Calculated properties

Compound, Case, Method, Remark, Initial-state O 1s core-level shift (CLS) from the mean O binding energy in the defect-free film [eV], Initial-state O 1s core-level binding energy shift relative to the same atom in the defect-free structure [eV]
reduced-density amorphous InGaZnO4 (ρ = 5.53 g cm⁻³), "O atom (bonded to 2 In and 2 Zn; 3.81 Å from the defect) at an O vacancy (charge +2; the missing O was bonded to 2 Ga and 1 Zn; nearest metals Ga at 1.8 Å, Zn at 2.0 Å, Ga at 2.1 Å, Ga at 3.3 Å and Ga at 3.7 Å)", r2SCAN, "not checked against measurements; a learned potential made the glass; without the cell's charged background, about 0.2 eV higher per unit of positive charge; with the core hole its sign may differ", -0.37, -0.23